Computed values

Compound	Space group	System	Functional	Remark	Result
MnFeTi₃O₈	Cm	-	DFT (PBEsol)	not the ground state; doubtful: the cell and its end members may not have kept one structure	mixing energy relative to Fe₂Ti₃O₈ and Mn₂Ti₃O₈ in the C2/m structure 17.44 meV per atom
AgMnTiS₄	Imma	Pb at the Ag position, 1 in 4	DFT (PBEsol)	-	mean density of states in a window of roughly ±0.4 eV centred on EF 0.484 states/eV per atom; M_tot per cell 0.013 μB; maximum spin magnetic moment on a single atom 3.416 μB
BaZnGa	Pnma	-	vdW-DF-cx	-	mean density of states in a window of roughly ±0.4 eV centred on EF 0.642 states/eV per atom
ordered ZnS₀.₆Te₀.₄	R3m	Cl at the S position (site 3 of 3), 1 in 12	r2SCAN meta-GGA	-	lattice parameter a 4.068 Å; unit-cell parameter c 49.14 Å; average distance from the impurity site to the 4 nearest atoms 2.666 Å; change in average atomic volume 1.962 %
In₂CrMnO₆	P1	neutral O monovacancy (site 2 of 6), 30-atom cell	r2SCAN meta-GGA	-	M_tot per cell 21 μB; maximum spin magnetic moment on a single atom 3.905 μB
GdIrIn	P31m	Co substituting for Ir (next to 6 Gd and 3 In), 1 in 9	r2SCAN meta-GGA	doubtful	substitutional energy 1.64 eV
La3Fe2B2N3	I4/mmm	(100) surface, 7.3 Å film	DFT-LDA	doubtful: it includes the strain energy of another functional's geometry	surface energy per unit area 1.73 J m-2
Au₄Al₃	Fmmm	-	r2SCAN meta-GGA	-	mean density of states in a window of roughly ±0.4 eV centred on EF 0.184 states/eV per atom
Hf₄Co₂CuRh	P4/mmm	-	MS-PBEl	doubtful: it includes the strain energy of another functional's geometry	mixing energy relative to Hf₂CoRh and Hf₂CoCu in the P4/mmm structure -46.43 meV per atom
Mg8Ru4Al3In	Imm2	-	r2SCAN meta-GGA	-	calculated bandgap 0.00 eV
Pb₃Si₃C₄Ge₂	Cm	-	DFT (PBEsol)	-	cell volume per atom 17.4 Å3/atom
BaGa₂O₄	Ama2	neutral Ba monovacancy, 42-atom cell, from the pure elements	r2SCAN meta-GGA	-	energy of formation 10.09 eV